DFT results

trigonal Ga$_2$AlAs$_3$ (10$\bar{1}$0) surface [P31m], 18.0 Å film by LDA → ionization potential (IP) 5.19 eV
cubic ScCuZnAl [F$\bar{4}$3m], Ti substitutional on Sc (Ti$_{\mathrm{Sc}}$), 1 in 8 by GGA-PBEsol → ΔE$_{sub}$ 0.73 eV
monoclinic TiNb$_2$Ru$_6$Al$_3$ [C2/m], Cd substitutional on Al (Cd$_{\mathrm{Al}}$) (site 2 of 2), 1 in 6 by HSEsol → density of states N(E) averaged over approximately E$_F$ ± 0.4 eV 0.433 states/eV per atom
triclinic InPS$_3$Se [P1] by r²SCAN → formation energy per atom -0.48 eV/atom
tetragonal ZrAu$_2$ (100) surface [I4/mmm], 7.1 Å film by BEEF-vdW (remark: doubtful: it includes the strain energy of another functional's geometry) → surface energy per unit area 1.72 J m⁻²
V$_2$MnPd$_8$, (100) slab, about 13 Å thick (on the ordered crystal's own axes), with Au for the outermost Pd by HSE → theoretical band gap 0.00 eV
tetragonal CaZrIr$_2$ [P4/mmm], neutral Ca on the Zr site (Ca$_{\mathrm{Zr}}$), 32-atom cell, from the pure elements by r2SCAN+SOC → defect formation energy 2.31 eV
rhombohedral Ti$_4$W$_4$C$_5$ [R3m], vanadium substitutional on Ti (3-fold site), 1 in 8 by HSE → ΔE$_{sub}$ 0.82 eV
tetragonal Sr$_2$AuBi [P4/mmm], neutral Au vacancy (V$_{\mathrm{Au}}$), 32-atom cell, from the pure elements by GGA-PBEsol → defect formation energy 0.73 eV
orthorhombic Ti$_4$InAg$_5$Al$_6$ [Fmmm] by MACE-MPA-0 (machine-learned potential) → formation energy per atom -0.19 eV/atom
orthorhombic Au$_2$Ag$_4$In$_3$Sn [Amm2] by r²SCAN → formation energy per atom -0.02 eV/atom
Sc2HfPt9 [P4/mmm], neutral Hf-on-Sc antisite, 24-atom cell, from the pure elements by r²SCAN → defect formation energy -0.33 eV